Computed values

| formula | system | method | remark | minimum bond length from adsorbed-species carbon to surface molybdenum [angstrom] | minimum bond length from adsorbed-species hydrogen to surface molybdenum [angstrom] | minimum bond length from adsorbed-species oxygen to surface molybdenum [angstrom] | internal C-H bond length of the adsorbate [angstrom] | internal C-O bond length of the adsorbate [angstrom] |
|---|---|---|---|---|---|---|---|---|
| HCO adsorbed on Mo(321) with a precoverage of 3.0 (CH3)3CN nm⁻² | 1.67 nm² surface supercell | rev-vdW-DF2 | the layer has a lower arrangement that the search missed; the search may have missed a lower arrangement of the layer | 2.14 | 2.07 | 2.11 | 1.16 | 1.41 |